Simulation summary

[r2SCAN+rVV10] cobalt distannide (CoSn2) (#140): density of states within about 0.2 eV of the Fermi level = 0.437 states/eV per atom
[RPBE] Ir2NiSi6 (#71): density of states within about 0.2 eV of the Fermi level = 0.249 states/eV per atom
[PBEsol] CoNiAl2 (110) surface (#123), 6.0 Å thick: density of states within about 0.2 eV of the Fermi level = 0.666 states/eV per atom
[PBE] cubic palladium diselenide (111) surface, 3.6 Å thick: density of states within about 0.2 eV of the Fermi level = 1.008 states/eV per atom
[PBE] CoPtCu (11-20) surface (#156), 5.3 Å thick: density of states within about 0.2 eV of the Fermi level = 1.004 states/eV per atom, spin polarisation near the Fermi level = -61.35 %, largest spin moment on one atom = 1.933 μB
[PBEsol] HfNiSi4 (#166): density of states within about 0.2 eV of the Fermi level = 0.325 states/eV per atom
[r2SCAN] Fe2CoNi (Imm2), (100) surface, 7.4 Å film: density of states within about 0.2 eV of the Fermi level = 0.866 states/eV per atom, spin polarisation near the Fermi level = -55.23 %, largest spin moment on one atom = 3.111 μB
[revPBE] fcc copper (110) surface, 6.3 Å thick (remark: doubtful): density of states within about 0.2 eV of the Fermi level = 0.345 states/eV per atom
[LDA] TiCrC2 (R-3m), (11-20) surface, 7.3 Å film (remark: doubtful): density of states within about 0.2 eV of the Fermi level = 0.573 states/eV per atom
[PBEsol] PtNiGe2 (010) surface (#26), 17.9 Å thick: density of states within about 0.2 eV of the Fermi level = 0.446 states/eV per atom
[PBE] ZrTa2C3 (001) surface (#71), 19.3 Å thick: density of states within about 0.2 eV of the Fermi level = 0.307 states/eV per atom
[LDA] ZrTi2 (#187): density of states within about 0.2 eV of the Fermi level = 1.214 states/eV per atom, mean Fermi velocity = 2.294 10⁵ m/s